- S1 Te1 Zn2 in Pca21: r2SCAN+rVV10 density 5.16 g/cm³, energy above competing phases 37 meV/atom, cohesive energy 2.95 eV/atom